{"formula": "Sc₄Te₇Se", "sg": "P1", "xc": "PET-OMat-S (machine-learned potential)", "Hill shear modulus [GPa]": 18.72, "Young's modulus (Voigt–Reuss–Hill average) [GPa]": 46.20, "maximum zone-centre phonon frequency ω_max of the modelled cell [cm-1]": 237.5, "mixing energy relative to ScSe₂ and ScTe₂ in the C2/m structure [meV/atom]": 16.88, "VRH Poisson's ratio": 0.234, "isotropic aggregate V_P [km s⁻¹]": 3.205}
{"formula": "Sn₃Pt₄SiS₄", "sg": "P1", "xc": "PET-MAD-S 1.6 (machine-learned potential)", "Hill shear modulus [GPa]": 69.42, "Young's modulus (Voigt–Reuss–Hill average) [GPa]": 174.6, "maximum zone-centre phonon frequency ω_max of the modelled cell [cm-1]": 350.2, "mixing energy relative to PtSiS and PtSnS in the Pca21 structure [meV/atom]": 33.83, "VRH Poisson's ratio": 0.258, "isotropic aggregate V_P [km s⁻¹]": 4.726}